| compound | case | theory | remark | result |
|---|---|---|---|---|
| SiH2Br2* dissociation to SiHBr2* + H* over the hexagonal MoSi2(10-11) surface with Si termination | - | RPBE//rev-vdW-DF2 | the saddle is mainly another motion than the bond's breaking; further bonds break past the saddle; the reactant is unbound in this method, so this means little | activation barrier relative to the adsorbed reactant 0.35 eV |
| ring opening of adsorbed cyclo[CCCH2CH2CHCCH2CH] to CCH2CH2CHCCH2CHC* on Ir(211) | - | rev-vdW-DF2 | this method missed its lab check | activation barrier relative to the adsorbed reactant 0.92 eV |
| the reaction SiH3* → SiH2* + H* on Si-terminated MnP-type RhSi(011) (axes b < a < c) | - | r2SCAN+rVV10//rev-vdW-DF2 | the same calculation in rev-vdW-DF2 missed its lab check | activation barrier relative to the adsorbed reactant 0.19 eV |
| loss of one H atom from adsorbed CH2NH2 to the Mo(111) surface, leaving CHNH2* and H* | - | RPBE//rev-vdW-DF2 | - | activation barrier relative to the adsorbed reactant 0.67 eV |
| reaction Ru(cymene)(chd)* → Ru(cyclo[C(CH(CH3)2)CHCHC(CH2)CHCH])(chd)* + H* on Ru(0001) | chd: 1,3-cyclohexadiene, cymene: p-cymene | rev-vdW-DF2 | this method missed its lab check | activation barrier relative to the adsorbed reactant 0.35 eV; saddle-point energy with respect to the gaseous reactant -1.49 eV |
| reaction Ti(N(CH3)2)3(Cp)* → Ti(CH3NCH2)(N(CH3)2)2(Cp)* + H* on Si-terminated C54-TiSi2(111) | - | r2SCAN+rVV10//rev-vdW-DF2 | the same calculation in rev-vdW-DF2 missed its lab check; the barrier may be too low, as DFT didn't follow the whole path | activation barrier relative to the adsorbed reactant 1.12 eV; saddle-point energy with respect to the gaseous reactant -0.24 eV |
| the reaction SiF2I* → SiF2* + I* on Si-terminated PtSi(011) (axes b < a < c) | - | RPBE//rev-vdW-DF2 | - | activation barrier relative to the adsorbed reactant 0.40 eV |
| splitting of chemisorbed Si2Cl6 into adsorbed SiCl2SiCl3 and a chlorine adatom on Si-terminated CoSi2(111) | - | r2SCAN+rVV10//rev-vdW-DF2 | the same calculation in rev-vdW-DF2 missed its lab check | activation barrier relative to the adsorbed reactant 0.83 eV; saddle-point energy with respect to the gaseous reactant 0.32 eV |